DFT results

[TASK on r²SCAN geometries] Be-doped AlAs (F-43m, 6.25% of Al sites substituted, 1.4×10²¹ cm⁻³), periodic array of neutral dopants, at the undoped r2SCAN lattice, no spin-orbit coupling (remark: not checked against measurements): E_VBM − E_F = 0.226 eV, depth of the Fermi level below the CBM = 2.652 eV
[LAK on r²SCAN geometries] Be-doped SiGe (F-43m, 7.3×10²⁰ cm⁻³, 3.12% of Si sites substituted), ordered alloy, periodic array of neutral dopants, at the undoped r2SCAN lattice, no spin-orbit coupling (remark: not checked against measurements): E_VBM − E_F = 0.408 eV, depth of the Fermi level below the CBM = 1.422 eV
[DFT (r2SCAN)] Zn-doped SiGe (F-43m, 6.25% of Ge sites substituted, 1.5×10²¹ cm⁻³), ordered alloy, periodic array of neutral dopants, at the undoped r2SCAN lattice, no spin-orbit coupling (remark: not checked against measurements): Fermi level depth below the valence band maximum (undoped host, rigid-band approximation, same hole concentration) = 0.673 eV, Fermi-level DOS of the undoped crystal in the rigid-band approximation (RBA) at the same hole density p = 7.8e+21 per eV per cm³
[LAK on r²SCAN geometries] substitutionally Si-doped InAlP2 (P-4m2, 6.25% of P sites, 1.4×10²¹ cm⁻³), ordered alloy, periodic array of neutral dopants, at the undoped r2SCAN lattice, no spin-orbit coupling (remark: not checked against measurements): E_VBM − E_F of the pure host at equal hole concentration with a homogeneous compensating background charge = 0.279 eV
[TASK on r²SCAN+rVV10 geometries] γ-polytype InSe (R3m) where Cd occupies 3.12% of the In sites, dopant density 5.3 × 10²⁰ cm⁻³, bulk layered crystal, periodic array of neutral dopants, site beside 3 Se and 1 In (in its layer's lower half, along z), at the undoped r2SCAN+rVV10 lattice, site symmetry 3m, no spin-orbit coupling (remark: not checked against measurements; another form is close in energy, and other methods may prefer it): Fermi level depth below the valence band maximum (undoped host, rigid-band approximation, same hole concentration) = 0.325 eV, Fermi-level DOS of the undoped crystal in the rigid-band approximation (RBA) at the same hole density p = 2.8e+21 per eV per cm³
[LAK on r²SCAN geometries] P-4m2 phase of Si3Ge with thallium substituted for 2.08% of its silicon atoms (7.5×10²⁰ dopants per cm³), ordered alloy, periodic array of neutral dopants, site beside 2 Si and 2 Ge, at the undoped r2SCAN lattice, site symmetry mm2, no spin-orbit coupling (remark: not checked against measurements; another form is close in energy, and other methods may prefer it; the band is ill-defined at some k-points): E_VBM − E_F = 0.196 eV, depth of the Fermi level below the CBM = 0.953 eV
[TASK on r²SCAN geometries] AlP (F-43m) with Be on 1.56% of the Al sites (3.8×10²⁰ cm⁻³), periodic array of neutral dopants, at the undoped r2SCAN lattice, no spin-orbit coupling (remark: not checked against measurements): E_VBM − E_F = 0.082 eV, depth of the Fermi level below the CBM = 2.544 eV
[DFT (r2SCAN)] Fd-3m diamond containing 5.5×10²¹ cm⁻³ of substitutional B (3.12% of all C sites), periodic array of neutral dopants, at the undoped r2SCAN lattice, no spin-orbit coupling (remark: not checked against measurements; the Fermi level is uncertain): E_VBM − E_F = 0.756 eV, depth of the Fermi level below the CBM = 4.950 eV
[DFT (r2SCAN)] AlAs (F-43m) with Si on 6.25% of the As sites (1.4×10²¹ cm⁻³), periodic array of neutral dopants, at the undoped r2SCAN lattice, no spin-orbit coupling (remark: not checked against measurements): E_VBM − E_F of the pure host at equal hole concentration with a homogeneous compensating background charge = 0.227 eV
[LAK on r²SCAN geometries] Cd-doped GaSb (F-43m, 2.7×10²⁰ cm⁻³, 1.56% of Ga sites substituted), periodic array of neutral dopants, at the undoped r2SCAN+rVV10 lattice, no spin-orbit coupling (remark: not checked against measurements): Fermi level depth below the valence band maximum (undoped host, rigid-band approximation, same hole concentration) = 0.164 eV, Fermi-level DOS of the undoped crystal in the rigid-band approximation (RBA) at the same hole density p = 2.6e+21 per eV per cm³
[TASK on r²SCAN geometries] InSb (F-43m) with Ca on 3.12% of the In sites (4.5×10²⁰ cm⁻³), periodic array of neutral dopants, at the undoped r2SCAN+rVV10 lattice, no spin-orbit coupling (remark: not checked against measurements): E_VBM − E_F = 0.185 eV, depth of the Fermi level below the CBM = 0.683 eV
[LAK on r²SCAN geometries] Cd-doped SiGe (F-43m, 6.25% of Ge sites substituted, 1.5×10²¹ cm⁻³), ordered alloy, periodic array of neutral dopants, at the undoped r2SCAN lattice, no spin-orbit coupling (remark: not checked against measurements): E_VBM − E_F of the pure host at equal hole concentration with a homogeneous compensating background charge = 0.655 eV
[TASK on r²SCAN geometries] Ge-doped BP (F-43m, 3.12% of P sites substituted, 1.3×10²¹ cm⁻³), periodic array of neutral dopants, at the undoped r2SCAN lattice, no spin-orbit coupling (remark: not checked against measurements): Fermi level depth below the valence band maximum (undoped host, rigid-band approximation, same hole concentration) = 0.405 eV, Fermi-level DOS of the undoped crystal in the rigid-band approximation (RBA) at the same hole density p = 5.2e+21 per eV per cm³
[TASK on r²SCAN geometries] Zn-doped AlAs (F-43m, 6.8×10²⁰ cm⁻³, 3.12% of Al sites substituted), periodic array of neutral dopants, at the undoped r2SCAN lattice, no spin-orbit coupling (remark: not checked against measurements): Fermi level depth below the valence band maximum (undoped host, rigid-band approximation, same hole concentration) = 0.145 eV, Fermi-level DOS of the undoped crystal in the rigid-band approximation (RBA) at the same hole density p = 6.9e+21 per eV per cm³
[LAK on r²SCAN geometries] Si3Ge (P-4m2) with Be on 6.25% of the Ge sites (7.5×10²⁰ cm⁻³), ordered alloy, periodic array of neutral dopants, at the undoped r2SCAN lattice, no spin-orbit coupling (remark: not checked against measurements): Fermi level depth below the valence band maximum (undoped host, rigid-band approximation, same hole concentration) = 0.422 eV, Fermi-level DOS of the undoped crystal in the rigid-band approximation (RBA) at the same hole density p = 6e+21 per eV per cm³
[HSE06 on r²SCAN geometries] N-doped ZnTe (F-43m, 6.25% of Te sites substituted, 1.1×10²¹ cm⁻³), periodic array of neutral dopants, at the undoped r2SCAN+rVV10 lattice, no spin-orbit coupling (remark: not checked against measurements): E_VBM − E_F of the pure host at equal hole concentration with a homogeneous compensating background charge = 0.260 eV